* BaP4Te2 (Pnma, No. 62), O on the P site (O_P), site 4c at 0.1 0.25 0.67: r2SCAN+rVV10 with HSE06 band edges (remark: further charges may be stable) emission linewidth at 300 K for electron capture by the +1 charge state 0.37 eV
* B-tantala, Fe on the Ta site (Fe_Ta): HSE06 hybrid DFT (remark: further charges may be stable) emission bandwidth at 300 K for hole capture by a center of charge -3 0.68 eV
* hexagonal delafossite YCuO2, O self-interstitial (O_i): r2SCAN with HSE06 band edges (remark: further charges may be stable) emission linewidth at 300 K for electron capture by the 0 charge state 0.44 eV
* scheelite-type SrZnF4, F self-interstitial (F_i): r2SCAN with HSE06 band edges (remark: further charges may be stable) emission linewidth at 300 K for electron capture by the 0 charge state 0.86 eV